DFT results

| Formula | Symmetry | System | Theory | Remark | ⁵³Cr isotropic hyperfine parameter a [MHz] | Anisotropic hyperfine constant b of ⁵³Cr (A∥ = a + 2b) [MHz] |
|---|---|---|---|---|---|---|
| disilicon dinitride oxide | Cmc2<sub>1</sub> | Cr<sub>Si</sub>, charge -2, spin 2, about C1 symmetry, nucleus: Cr with 1 O at 1.90 Å and 3 N at 1.97 to 2.10 Å, part of the defect and with the most spin | PBEsol on HSE06 geometries | transition-metal guests' couplings missed their lab check; the orbital term is left out, and may be large | 19.6 | -4.59 |